Calculations on TiVMoO6 (P42nm) with r2SCAN+U shifted to the HSE06 gap yield a long-wavelength refractive index of 2.64, a high-frequency dielectric constant ε∞ of 6.99, a refractive index at a wavelength of 589 nm of 2.84, a birefringence in the long-wavelength limit of 0.132, an optical anisotropy Δn (589 nm) of 0.031 and a photon energy at which the direct absorption coefficient reaches 1 μm⁻¹ of 1.72 eV.
Calculations on monoclinic Rb2SrPaS4 (P2/m) with r2SCAN+rVV10 yield an electric field gradient Vzz at Sr of 4.10 ×10²¹ V/m², an asymmetry parameter η of the Sr EFG tensor of 0.46, an absolute value of the nuclear quadrupole coupling constant of strontium of 30.2 MHz and a highest Sr NQR frequency of 4.95 MHz.
With r²SCAN, we obtain for monoclinic Mg3Cu4Ga2 (C2/m) a shortest Cu–Cu bond length of 2.41 Å, a first-neighbor distance r(Cu–Ga) of 2.42 Å and a first-neighbor distance r(Mg–Cu) of 2.67 Å.
With r²SCAN, we obtain for tetragonal Pd5AuBi (P4/mmm) a Pd-4d N(EF) per eV per Pd atom of 0.50, an Au-5d N(EF) per eV per Au atom of 0.25, a Bi-6s N(EF) per eV per Bi atom of 0.087 and a Bi-6p N(EF) per eV per Bi atom of 0.52.
With r²SCAN, we obtain for orthorhombic Ba2AgGeSi2 (Fmmm) an ε2 at 3 eV excluding the intraband (Drude) term of 13 and an ε2 at 5 eV excluding the intraband (Drude) term of 7.0.
Calculations on rhombohedral Na4Dy3ScTe8 (R-3m) with r2SCAN+rVV10 yield an in-plane (ab) hole effective mass of 0.34 m₀ and a mh* (∥ c) of 2.5 m₀.
Calculations on tetragonal TlAgCaF6 (P4_2nm) with r2SCAN shifted to the HSE06 gap yield a long-wavelength refractive index of 1.58, a high-frequency dielectric constant ε∞ of 2.50, a refractive index at a wavelength of 589 nm of 1.62, a birefringence in the long-wavelength limit of 0.013, an optical anisotropy Δn (589 nm) of 0.004 and an Abbe number of 15.
With r²SCAN, we obtain for KCd(CO3)F (P-6c2) an elastic modulus c11 of 79.5 GPa, an elastic modulus c12 of 40.9 GPa, an elastic modulus c13 of 26.8 GPa, an elastic modulus c33 of 106 GPa and an elastic modulus c44 of 16.0 GPa.